RPBE//r2SCAN+rVV10 gives the reaction Sn (second layer) + Si (top layer) → Sn (top layer) + Si (second layer) (direct exchange between the top two layers; the two bonded atoms swap places directly, with no adatom or vacancy to help) on unpassivated, adsorbate-free Si(001) surface, 2×1 (2.36 nm² surface cell) (remark: not checked against measurements; a bare dimer is flat rather than buckled in some state) a reaction energy of -0.49 eV and a reaction energy (to the product, at the best site found) of -0.78 eV.